DFT results

1. the reactant complex of the gas-phase ligand exchange Ta((CH3)3CN)(N(CH3)2)3 + BH3 → TaH((CH3)3CN)(N(CH3)2)2 + BH2N(CH3)2, singlet: ωB97X-D3(BJ) d(Ta–N) for the bond broken by the reaction 1.98 Å, Mayer bond order of the Ta–N bond broken in the reaction 1.20, d(B–H) for the bond broken by the reaction 1.27 Å, Mayer bond order of the B–H bond broken in the reaction 0.68, Ta–H distance (bond formed in the reaction) 2.10 Å, Ta–H Mayer BO (bond made in the reaction) 0.28